DFT results

| Crystal | Case | Theory | Remark | Br 3d5/2 binding energy (referenced to the vacuum level of the adsorbate-free surface, calibrated to one measured line) [eV] |
|---|---|---|---|---|
| surface-hydroxylated anatase TiO2(001) (4.7 OH_t/nm²) | Br atom (no bond to the surface; accepting 2 H bonds from O) of reacted HBr (split into Br (with no bond to the surface) and H (on O)), coverage 0.78 × 10¹⁴ cm⁻² | PBEsol ΔSCF on r2SCAN+rVV10 geometries | its lab check passed, but had no case like this; the real surface's full reconstruction is left out; other products may be lower | 72.92 |